Simulation summary

Compound & Space group & Case & Functional & Conduction-band effective mass [m_0] \\
\hline
Zr2GeSiO8 & P-4m2 & +3% biaxial strain in the (100) plane & PBEsol & 0.83 \\